AgAu₃Cu₂Sn₂ (Pm), neutral point defect Au_Cu (next to 2 Ag, 3 Au, 2 Cu and 3 Sn), supercell of 32 atoms | PBEsol | DOS near E_F (about ±0.4 eV): 0.334 states/eV per atom
(101)-oriented Cu₂Sc₂Sn surface (P4/mbm), 6.2-Å-thick slab | PBEsol | specific surface energy: 1.6 J/m^2
In2AlNP2 (Imm2), (100) surface, 9.4 Å film | HSE06 | VBM depth below vacuum: 5.5 eV
Ti5ZnGa2 (I4/mmm), (100) surface, 7.9 Å film | HSE06 | DOS near E_F (about ±0.2 eV): 0.665 states/eV per atom
P₈Sc₃Y₅ (R3̄m) | r2SCAN | modulus of rigidity (Hill average): 64.76 GPa | polycrystalline Young's modulus (Hill): 157.6 GPa | second-order elastic constant C11: 175.1 GPa | second-order elastic constant C12: 46.32 GPa | second-order elastic constant C13: 57.37 GPa | second-order elastic constant C33: 163.5 GPa
(112̄0)-oriented Co₃MoSi₅ surface (P3m1), 5.7-Å-thick slab | HSE06 (remark: doubtful: it includes the strain energy of another functional's geometry) | specific surface energy: 2.3 J/m^2
Cd₂HgTe₃, (010) film, slab thickness ca. 14 Å, Miller indices {110} in the underlying cubic lattice, S substitution at the outermost Te positions | r2SCAN | theoretical electronic band gap: 0.9 eV
Ti2Sn (Cmcm), (001) surface, 6.6 Å film | r²SCAN+D3(BJ) | electron work function: 4.2 eV
Cr3Si-type AsV₃, point defect Zr_V, site fraction 1/24 | vdW-DF3-opt1 | theoretical HOMO-LUMO energy gap ΔE_HL: 0.000 eV
S₃Sc₂ (Fddd), point defect Pd_Sc (site 1 of 2), site fraction 1/16 | r²SCAN50 | theoretical largest eigenvalue gap in the neighborhood of the Fermi level: 3.777 eV | theoretical HOMO-LUMO energy gap ΔE_HL: 3.777 eV | net μ_spin per cell: 1 μ_B | max. atomic spin moment m_s: 0.523 μ_B [experiment: undoped S3Sc2 (Fddd): band gap = 2.8 eV]
Ti2Mn2Ir2AlGe (P-4m2), neutral Ir-on-Ge antisite, 32-atom cell | r2SCAN | DOS near E_F (about ±0.4 eV): 0.479 states/eV per atom | spin polarization near E_F: 0.70 % | net μ_spin per cell: 7.676 μ_B | max. atomic spin moment m_s: 2.671 μ_B
Cd₈S₇Se (Pmm2), neutral point defect Va_S (site 1 of 5), supercell of 32 atoms | CAM-B3LYP | theoretical largest eigenvalue gap in the neighborhood of the Fermi level: 4.245 eV | theoretical HOMO-LUMO energy gap ΔE_HL: 4.245 eV